Simulation summary

Task: estimate the DFT (r2SCAN) result for ordered KZr<sub>0.5</sub>Ti<sub>0.5</sub>O<sub>3</sub> (space group Cm) (-0.8% strain applied along the [100] axis).
Answer: average electron effective mass 1.69 m_e

Task: estimate the AM05 result for Ti<sub>2</sub>ZnGa (space group P4/mmm).
Answer: volume per atom 15.0 Å³/atom

Task: estimate the DFT (r2SCAN) result for MgMnRu<sub>4</sub>Ga<sub>2</sub> (space group P4/mmm) (P4/mmm ordering, 100% unlike pairs).
Answer: density of states N(E) averaged over approximately E<sub>F</sub> ± 0.4 eV 0.713 states/eV per atom, spin polarization around the Fermi energy 26.43 % and largest atomic spin magnetic moment 3.047 μB

Task: estimate the DFT (PBEsol) result for AgLiWO<sub>4</sub> (space group I-4) (same cell size and shape as NaLiWO<sub>4</sub>).
Answer: mean nearest-neighbour distance 1.902 Å and average nearest-neighbor distance at the 4-coordinate Ag site 2.339 Å